DFT results

compound & symmetry & case & functional & V/N [Å^3/atom] \\
\hline
NaZnP & P4/nmm & - & MACE-MPA-0 (machine-learned potential) & 19.3 \\
Al$_{2}$LaO$_{6}$Y & I$\bar{4}$2m & uniaxially strained by +0.5% along [001] & SevenNet-l3i5 (machine-learned potential) & 10.8 \\